Calculated properties

Ba2Mg3In in R-3m by r2SCAN -> magnitude of the Mg quadrupole coupling constant 1.25 MHz, highest zero-field quadrupole resonance frequency of the Mg nuclei 0.374 MHz, EFG tensor eigenvalue Vzz for In 7.78 ×10²¹ V/m², In quadrupolar asymmetry parameter ηQ 0.00, magnitude of the In quadrupole coupling constant 145 MHz, highest zero-field quadrupole resonance frequency of the In nuclei 24.2 MHz
NaLaIn2Cl6 in R3 by r²SCAN+rVV10 -> magnitude of the La quadrupole coupling constant 22.7 MHz, highest zero-field quadrupole resonance frequency of the La nuclei 4.86 MHz